{"compound": "ordered Hf0.75Zr0.25Ge", "space_group": "Cm", "method": "r²SCAN", "average nearest-neighbor distance around Zr (CN = 7) [Å]": 2.814, "average nearest-neighbor distance around Hf (CN = 7) [Å]": 2.812}